Computed values

DFT-PBEsol gives Ag substituting for Pt in Pt2In3 (P-3m1) (5.56% Ag) a density of states within about 0.4 eV of the Fermi level of 0.244 states/eV per atom. DFT (LDA) predicts that rhombohedral Cu₂AgSn₃Sb₃ (R3) has a density of states within about 0.4 eV of the Fermi level of 0.444 states/eV per atom. WC gives hexagonal HfPo(11-20) surface (P6₃/mmc) (5.6 Å film) a density of states within about 0.4 eV of the Fermi level of 0.711 states/eV per atom. AM05 predicts that hexagonal Zr₂InN (P6₃/mmc) has a density of states within about 0.4 eV of the Fermi level of 0.397 states/eV per atom. DFT (r2SCAN) predicts that a neutral missing Al atom (12-fold site) in tetragonal TiRhAl₅ (P4/mmm) (28-atom cell) has a density of states within about 0.4 eV of the Fermi level of 0.357 states/eV per atom. hybrid DFT (HSE06) gives tetragonal HfZr₂Pd (P4/mmm) a density of states within about 0.4 eV of the Fermi level of 0.785 states/eV per atom. DFT (LDA) gives tetragonal SrRhGa₆ (P4/mmm) a density of states within about 0.4 eV of the Fermi level of 0.348 states/eV per atom. DFT (r2SCAN) predicts that O substituting for C (site 2 of 2) in Zr8C3N2 (C2/m) (1 in 6) has a density of states within about 0.4 eV of the Fermi level of 0.435 states/eV per atom. DFT (LDA) predicts that S substituting for B in YIr4B4 (P42/n) (1 in 16) has a density of states within about 0.4 eV of the Fermi level of 0.327 states/eV per atom. DFT (r2SCAN) gives a Sn atom occupying an Al lattice site in trigonal ZrRuAl (P31m) (1 in 9) a density of states within about 0.4 eV of the Fermi level of 0.631 states/eV per atom. MS-PBEl predicts that tetragonal BaCa₃Sr₂Fe₂O₁₂ (P-4) (remark: doubtful) has a density of states within about 0.4 eV of the Fermi level of 0.180 states/eV per atom and a spin polarisation near the Fermi level of -92.42 %. PBEsol+SOC predicts that LaYSc2Zn2In2 (P-4m2) has a density of states within about 0.4 eV of the Fermi level of 0.821 states/eV per atom. GFN1-xTB (tight binding) gives TiMo3Se7Te (P1) (remark: doubtful: it relaxed to a cell whose proportions differ from the given one's by over 8%) a density of states within about 0.4 eV of the Fermi level of 0.488 states/eV per atom. rVV10 predicts that a neutral S vacancy (site 2 of 7) in TaW3S7Se (Cm) (24-atom cell) has a density of states within about 0.4 eV of the Fermi level of 0.346 states/eV per atom. r²SCAN+SOC predicts that tetragonal Mg₃Au₂Zn (P4/mmm) has a density of states within about 0.4 eV of the Fermi level of 0.274 states/eV per atom. r²SCAN+SOC gives an Y atom occupying a Hf lattice site in trigonal HfTa₃C₂ (P-3m1) (1 in 6) a density of states within about 0.4 eV of the Fermi level of 0.487 states/eV per atom.